Calculated properties

When one impact of a neutral 15 eV Ar atom on Si(100)-(2×1), with one Br on each dimer atom (incident along the normal, aimed at a point 0.1 Å from the middle of the widest gap between the top atoms, on a line that passes 1.90 Å from Si 1.2 Å below the top and 0.15 Å from Si 2.5 Å below the top, slab at 0 K) is calculated with r2SCAN (remark: not checked against measurements; a longer run might end differently; one trajectory, not a mean; too near zero to tell its sign), the lasting energy change (of the relaxed slab holding the Ar and whatever left it, at rest, over the untouched slab and the free projectile) is -0.06 eV.
We ran r²SCAN+rVV10 on r²SCAN geometries on one impact of a neutral 5 eV F atom on clean m-HfO$_2$($\bar{1}$11) (incident along the normal, on a line that passes 0.80 Å from O 1.2 Å below the top and 1.59 Å from Hf 1.2 Å below the top, slab at 0 K) (remark: not checked against measurements; one trajectory, not a mean) and found that its lasting energy change (of the relaxed slab holding the F and whatever left it, at rest, over the untouched slab and the free projectile) is -3.11 eV.